Simulation summary

We ran r²SCAN+rVV10 on Re ad-cluster of 4 atoms on Ir(111) (lowest-lying isomer found, unreacted with the support) (remark: this method missed its lab check) and found that its binding energy per atom against isolated adatoms (positive if bound) is 0.87 eV, its energy to detach one atom as an isolated adatom is 1.14 eV, its energy per atom relative to the bulk metal is 1.54 eV, its binding energy per atom against free atoms (positive if bound) is 6.42 eV and its energy to split into adsorbed clusters of 2 and 2 atoms is 2.10 eV.